Computed values

compound, space group, functional, result
TiVW, P4/nmm, DFT-r2SCAN, plasma frequency 4.92 eV; rms Fermi velocity 3.59 ×10⁵ m/s; resistivity times mean free path 7.61 ×10⁻¹⁶ Ω m²; lowest plasma frequency 2.26 eV; highest plasma frequency 5.82 eV; resistivity times mean free path along best axis 5.48 ×10⁻¹⁶ Ω m²
Ba2La3Se6, C2/m, r²SCAN+rVV10, states at the Fermi level 0.32 per eV per atom
C8H14N4NiO8, C2/c, r²SCAN+rVV10, effective density of valence states at 300 K 3.8e+20 per cm³; distance to the next valence band of its spin 0.00 eV; distance to the valence top of the other spin 0.12 eV
BaZnSi3O8, P-1, DFT-r2SCAN, bulk modulus 82 GPa